DFT-PBEsol gives monoclinic CuCo5 in P2/m, #10 (+1.5% biaxial strain in the (010) plane) a magnetization M of 1.35 μB per atom.

hybrid DFT (HSE06) gives Mg2MnTeO6 in P1 (spins parallel) a magnetization M of 0.50 μB per atom.